First-principles data

Si substituting for As (next to 3 Ga and 1 In) in InGaAs2 in P3m1 (1 in 18) was studied in PBE, where its lattice constant a equals 4.204 Å, its c-axis lattice parameter equals 6.958 Å, its average of the 4 shortest interatomic distances from the doping site equals 2.497 Å and its relative change in mean atomic volume equals -0.407 %.
Within PBEsol, the (001) surface plane of pyrite-type palladium diantimonide (6.6 Å thick) (remark: doubtful) is found to have an electronic DOS in a window of about ±0.2 eV centered on the Fermi energy of 0.299 states/eV per atom.
Within PBE+D3(BJ), a nanosheet of ZrSnSe₄ in P2/m (2 monolayers) is found to have an electronic DOS in a window of about ±0.2 eV centered on the Fermi energy of 0.224 states/eV per atom.
HfTiNbN3 in I4mm was studied in PBEsol, where its lattice constant a equals 3.095 Å, its c-axis lattice parameter equals 13.18 Å, its crystal density equals 9.510 g/cm3, its ⟨d_NN⟩ equals 2.124 Å and its smallest interatomic separation equals 2.095 Å.
The (111) surface of L12 MnNi3 in Pm-3m (8.2 Å film) was studied in MEAM (force field), where its E_surf equals 1.56 J/m².
Within SevenNet-0 (machine-learned potential), the (112̄0) surface plane of HgCd₂ZnO₄ in P3m1 (8.7 Å thick) is found to have an E_surf of 0.43 J/m².
Within PBE, the (112̄0) surface plane of Si₂CGe in P3m1 (8.7 Å thick) is found to have a ⟨d_NN⟩ of 2.067 Å, a distance between the top and bottom atomic planes of the slab of 8.858 Å and a smallest interatomic separation of 1.760 Å.
CdO (cadmium oxide) in Fm3̄m was studied in PBEsol, where its lattice constant a equals 4.687 Å. Experimentally, it has a = 4.7 Å.
Within PET-OMAD-S (machine-learned potential), HfMoN₂ in P6̄m2 is found to have a volume per atom of 12.4 Å³/atom.
A substitutional iodine impurity at the tellurium site (I_Te) in a sheet of InTe (indium monotelluride) (12.5% I-doped) was studied in PBE, where its thickness between the outermost atoms equals 5.670 Å, its average of the 3 shortest interatomic distances from the doping site equals 3.085 Å and its relative variation of the area per atom equals 2.444 %.
Within r2SCAN, the (001) surface plane of Ti₂VN₃ in I4/mmm (12.5 Å thick) is found to have a work function of 3.03 eV.
Within PBEsol, B1 cesium hydride is found to have a lattice constant a of 6.262 Å, a crystal density of 3.623 g/cm3, a ⟨d_NN⟩ of 3.131 Å and a mean bond length at the Cs site for 6-fold coordination of 3.131 Å. In the lab, it shows a = 6.38 Å (NaCl type (B1)) and a density of 3.42 g/cm³ (cubic, 298 K).